Within WC, the (11-20) surface of Ag3Pt [No. 166] (slab thickness = 8.4 Å) (remark: doubtful: it includes the strain energy of another functional's geometry) is found to have a surface energy of 1.61 J/m².
The (001) surface of InCu5Au6 [No. 10] (slab thickness = 19.9 Å) was studied in DFT (PBEsol), where its surface energy equals 1.35 J/m².
Within DFT-LDA, GaAg14Ge [No. 38] is found to have a density of states within about 0.4 eV of the Fermi level of 0.285 states/eV per atom.
Within r2SCAN+rVV10, bismuth on the molybdenum site in Mo2WTaN4 [No. 164] (1/8 substitution) is found to have a substitution energy of 6.02 eV.
Within PET-OMat-S (machine-learned potential), ordered Cs0.2Rb0.8Br [No. 139] is found to have a lowest optical phonon at the zone centre (negative if imaginary) of 18.39 cm⁻¹.
Within DFT (r2SCAN), the (10-10) surface of AgScSe2 [No. 164] (slab thickness = 6.7 Å) is found to have a theoretical smallest direct gap of 1.639 eV.
A neutral O vacancy in Sr2OsO6 [P-3] (27-atom cell, from the pure elements) was studied in MS2 (remark: doubtful: it includes the strain energy of another functional's geometry), where its formation energy equals 1.32 eV.
Within HLE16, manganese on the cadmium site (site 2 of 6) in ordered CdS0.875Se0.125 [No. 25] (1/16 substitution) is found to have a net spin moment of the cell of 5 μB and a largest spin moment on one atom of 4.558 μB.
A neutral tellurium-site vacancy (site 2 of 2) in ordered AlTeCl0.5I0.5 [No. 8] (36-atom host supercell, chemical potentials taken from the elemental phases) was studied in HSE06+D3(BJ) (remark: doubtful: it includes the strain energy of another functional's geometry), where its formation energy equals 2.99 eV.
Within DFT (PBEsol), a neutral rhodium-site vacancy (10-fold site) in In7Rh5 [No. 107] (36 atoms per supercell) is found to have a density of states within about 0.4 eV of the Fermi level of 0.571 states/eV per atom.
The (10-10) surface of PtAg5 [P-62m] (17.0 Å film) was studied in r2SCAN+SOC, where its work function equals 4.17 eV.
The (100) surface of stishovite (silica) (slab thickness = 8.4 Å) was studied in DFT (r2SCAN), where its surface energy equals 1.38 J/m². In the lab, SiO2 (amorphous) shows a mean surface energy of 0.27 J/m² (surface enthalpy).
Nitrogen on the oxygen site (next to 6 Ca) in MgCa3O4 [No. 123] (1/16 substitution) was studied in r2SCAN+SOC, where its net spin moment of the cell equals 0.999 μB, its largest spin moment on one atom equals 0.542 μB and its largest orbital moment on one atom, in size equals 0.000 μB.
The (100) surface of Ru2ZrSi2 [No. 139] (slab thickness = 4.1 Å) was studied in hybrid DFT (HSE06) (remark: doubtful: it includes the strain energy of another functional's geometry), where its surface energy equals 2.57 J/m².
Within DFT-LDA, neutral interstitial carbon in Cu4La3P4 [No. 71] (33 atoms per supercell) is found to have a density of states within about 0.4 eV of the Fermi level of 0.337 states/eV per atom.
Within DFT (r2SCAN), the (10-10) surface of BaZrO3 [R-3c] (3.4 Å film) is found to have a surface energy of 1.02 J/m².
Molybdenum on the titanium site in C49 titanium disilicide (25% Mo-doped) was studied in r2SCAN+D3(BJ), where its density of states within about 0.4 eV of the Fermi level equals 0.370 states/eV per atom.
Within DFT (PBEsol), the (010) surface of Al6Cu2NiPt [No. 8] (slab thickness = 4.1 Å) is found to have a work function of 4.68 eV.
Within BEEF-vdW, lead on the aluminum site in Al2La3O7 [No. 139] (1/8 substitution) (remark: doubtful: it includes the strain energy of another functional's geometry) is found to have a substitution energy of 7.02 eV.
Within MACE-MPA-0 (machine-learned potential), the (110) surface of CsCl-type neptunium arsenide (slab thickness = 12.1 Å) is found to have a surface energy of 0.91 J/m².
A (100) thin film of PdLaSb2 (about 9 Å thick, with arsenic in place of the outermost antimony) was studied in hybrid DFT (HSE06), where its density of states within about 0.2 eV of the Fermi level equals 0.368 states/eV per atom.
Within DFT (PBEsol), a neutral Ta-on-Se antisite (3-fold site) in Ta2SnSe4 [Cm] (35-atom cell, from the pure elements) is found to have a formation energy of 3.78 eV.
MoZrO4 [No. 65] was studied in hybrid DFT (HSE06), where its net magnetic moment equals 0.33 μB per atom.
Within DFT (r2SCAN), nickel on the rhodium site in Al4RhYGe2 [No. 166] (1/4 substitution) is found to have a lattice constant a of 4.090 Å, a lattice constant c of 31.42 Å, a mean distance from the doped site to its 8 nearest neighbours of 2.451 Å and a change in volume per atom of -0.807 %.